Formula; Space group; Theory; Remark; Result
rhodium oxyhydroxide; Pmn2₁, orthorhombic; r²SCAN+D4; -; formation energy -1.05 eV per atom
Fe3MoO6; R3; r2SCAN; the magnetic order is undecided; "largest atomic moment 3.74 μB; magnetisation 0.22 T; lead of parallel spins over the best other order -13 meV per magnetic atom"
Tm₃Ag₇In₂; P3̄m1, trigonal; PBE; -; volume 20.7 Å³ per atom
AgAuTe₂; P3̄m1, trigonal; r²SCAN+rVV10; -; magnetic moment 0.00 μB per atom